First-principles data

Sc4CAs2 [I4/mmm], on the lattice of Sc4CSb2 by OFR2 -> density of states within about 0.2 eV of the Fermi energy 0.961 states/eV per atom
SrLaAu$_4$Sn$_4$ [P4mm, no. 99] by r²SCAN (remark: doubtful: the k-mesh, or the interpolation on it, may be too coarse) -> density of states within about 0.2 eV of the Fermi energy 0.370 states/eV per atom
Pd$_3$SeS$_5$ [R3, no. 146] by HSE06+D3(BJ) -> density of states within about 0.2 eV of the Fermi energy 0.182 states/eV per atom
CrFe$_3$ [Pmmn, no. 59] by LDA -> density of states within about 0.2 eV of the Fermi energy 1.328 states/eV per atom
TaCo$_4$Al$_3$ [P4/mmm, no. 123] by LDA -> density of states within about 0.2 eV of the Fermi energy 0.402 states/eV per atom
MnAgIn2Te4 [I-42m], +3% biaxial strain in the (001) plane by LDA -> density of states within about 0.2 eV of the Fermi energy 0.353 states/eV per atom, spin polarisation near the Fermi level -74.09 %, highest spin moment of any atom 3.749 μ_B
ZnHg$_2$SSe$_2$ [P3m1, no. 156], at 1.5 GPa by PBEsol+D3(BJ) -> density of states within about 0.2 eV of the Fermi energy 0.431 states/eV per atom
Sc$_3$Au$_4$ [I4/mmm, no. 139], on the lattice of Sc3Cu4 by MS-PBEl -> density of states within about 0.2 eV of the Fermi energy 0.945 states/eV per atom
Fe2Mn3Pd4 [C2/m] by HISS (remark: not the ground state) -> density of states within about 0.2 eV of the Fermi energy 0.298 states/eV per atom, spin polarisation near the Fermi level -24.72 %, highest spin moment of any atom 4.349 μ_B
Lu$_2$Mo$_2$C$_3$ [C2/m, no. 12], -1.5% biaxial strain in the (001) plane by LDA -> density of states within about 0.2 eV of the Fermi energy 0.308 states/eV per atom
RuPd$_5$ [C2/m, no. 12] by SOGGA -> density of states within about 0.2 eV of the Fermi energy 1.580 states/eV per atom
MgLa$_2$CoO$_6$ [R$\bar{3}$, no. 148], +1.6% uniaxial strain along [0001] by optB86b-vdW -> density of states within about 0.2 eV of the Fermi energy 0.567 states/eV per atom, spin polarisation near the Fermi level -99.80 %, highest spin moment of any atom 0.735 μ_B
Rh$_6$PdCu [C2/m, no. 12] by HSE06 -> density of states within about 0.2 eV of the Fermi energy 0.919 states/eV per atom
HfAgSiAs [P4/nmm, no. 129], on the lattice of HfCuSiAs by LDA -> density of states within about 0.2 eV of the Fermi energy 0.217 states/eV per atom
AuPbSb [F$\bar{4}$3m, no. 216], on the lattice of AuSnSb by optB88-vdW -> density of states within about 0.2 eV of the Fermi energy 0.302 states/eV per atom, ⟨v$_F$⟩ 7.074 10⁵ m/s
Ba$_3$Ge$_2$Si$_2$ [Immm, no. 71], +2.25% biaxial strain in the (001) plane by BLYP -> density of states within about 0.2 eV of the Fermi energy 0.563 states/eV per atom
RuZn$_7$ [Fm$\bar{3}$m, no. 225], +2% uniaxial strain along [001] by PBEsol -> density of states within about 0.2 eV of the Fermi energy 0.481 states/eV per atom, uniaxial tensile stress (negative in compression) 2.208 GPa
Os$_3$Ge [Pm$\bar{3}$m, no. 221] by MVS -> density of states within about 0.2 eV of the Fermi energy 0.670 states/eV per atom, ⟨v$_F$⟩ 4.521 10⁵ m/s, spin polarisation near the Fermi level -57.54 %, highest spin moment of any atom 1.106 μ_B
Nb$_2$PtPd$_3$ [Pmm2, no. 25], +1.5% biaxial strain in the (100) plane, other dimensions held by r²SCAN-L -> density of states within about 0.2 eV of the Fermi energy 0.641 states/eV per atom
Ir$_2$Ni [P$\bar{3}$m1, no. 164] by N12 -> density of states within about 0.2 eV of the Fermi energy 1.290 states/eV per atom, ⟨v$_F$⟩ 3.957 10⁵ m/s
Co4NiPt3 [Cm] by r²SCAN -> density of states within about 0.2 eV of the Fermi energy 0.705 states/eV per atom, spin polarisation near the Fermi level -63.07 %, highest spin moment of any atom 2.080 μ_B
Pb$_2$SiGe$_2$ [Cm, no. 8] by PBEsol (remark: doubtful: the k-mesh, or the interpolation on it, may be too coarse) -> density of states within about 0.2 eV of the Fermi energy 0.168 states/eV per atom
ScMnGe [P4/nmm] by PBEsol -> density of states within about 0.2 eV of the Fermi energy 0.673 states/eV per atom, spin polarisation near the Fermi level -17.98 %, shear modulus (VRH average) 65.57 GPa, aggregate Young's modulus Y (VRH) 165.9 GPa, highest spin moment of any atom 2.129 μ_B, energy relative to the P$\bar{6}$2m phase -2.56 meV/atom
CoAgInBi [Pmn2$_1$, no. 31], -1.5% uniaxial strain along [100] by r²SCAN -> density of states within about 0.2 eV of the Fermi energy 0.560 states/eV per atom, E$_{strained}$ − E$_{unstrained}$ 0.841 meV/atom, uniaxial tensile stress (negative in compression) -0.793 GPa
InSn$_2$ [I4/mmm, no. 139] by HSE06 (remark: doubtful: it relaxed to a cell whose proportions differ from the given one's by over 8%) -> density of states within about 0.2 eV of the Fermi energy 0.398 states/eV per atom, ⟨v$_F$⟩ 13.95 10⁵ m/s, elastic constant C$_{11}$ 62.12 GPa, elastic constant C$_{12}$ 32.38 GPa, elastic constant C$_{13}$ 45.42 GPa, elastic constant C$_{33}$ 43.06 GPa
Hf$_2$SnO [Fdd2, no. 43], at 8 GPa by PBEsol -> density of states within about 0.2 eV of the Fermi energy 0.269 states/eV per atom
V$_2$Re$_7$ [P$\bar{3}$m1, no. 164], -0.8% biaxial strain in the (0001) plane by r²SCAN+SOC -> density of states within about 0.2 eV of the Fermi energy 0.741 states/eV per atom, E$_{strained}$ − E$_{unstrained}$ 3.724 meV/atom, average of the two in-plane principal stresses (tension taken as positive) -5.231 GPa
Ti$_3$HfCN$_3$ [P4/mmm, no. 123], +4.5% uniaxial strain along [110] by rVV10 -> density of states within about 0.2 eV of the Fermi energy 0.411 states/eV per atom
Sn3SiC [Ima2] by PBEsol (remark: doubtful) -> density of states within about 0.2 eV of the Fermi energy 0.299 states/eV per atom
AuNiSn [P$\bar{6}$2m, no. 189], +1.6% biaxial strain in the (11-20) plane by PBEsol -> density of states within about 0.2 eV of the Fermi energy 0.542 states/eV per atom, average of the two in-plane principal stresses (tension taken as positive) 0.916 GPa
NiIr$_7$ [I4/mmm, no. 139], on the lattice of NiCu7 by HSE06 -> density of states within about 0.2 eV of the Fermi energy 0.670 states/eV per atom
IrPt$_4$Al$_5$ [P4/mmm, no. 123] by HSEsol -> density of states within about 0.2 eV of the Fermi energy 0.311 states/eV per atom